Q: What does r2SCAN give for Bi2GaBaRb (C2/m)?
A: The heat of formation is -0.66 eV/atom.

Task: estimate the r2SCAN+rVV10 result for ReO2I2 (P4/mmm).
Answer: magnetization M 0.00 μB/atom

Q: What does r2SCAN give for La2Ti2Ge2O11 (C2/m)?
A: The magnetization M is 0.00 μB/atom.

Task: estimate the r2SCAN+rVV10 result for AuAg2SbTe3 (Cc).
Answer: calculated band gap 0.64 eV